First-principles data

GGA-PBEsol run on orthorhombic Ca2ZnO3 [#71], +3.6% (001) biaxial strain, out-of-plane dimension fixed finished: calculated electronic band gap = 2.29 eV